DFT results

CaPb₂PSb (P3m1), in the CaCd₂PSb lattice | PET-MAD-S 1.6 (machine-learned potential) | second-order elastic constant C11: 79.30 GPa | second-order elastic constant C12: 65.66 GPa | second-order elastic constant C13: 96.84 GPa | second-order elastic constant C33: 65.55 GPa | second-order elastic constant C44: 19.76 GPa
CoNiAl₄ intermetallic (R3̄m) | EAM (force field) | second-order elastic constant C11: 103.2 GPa | second-order elastic constant C12: 91.81 GPa | second-order elastic constant C13: 100.9 GPa | second-order elastic constant C33: 99.03 GPa | second-order elastic constant C44: 13.91 GPa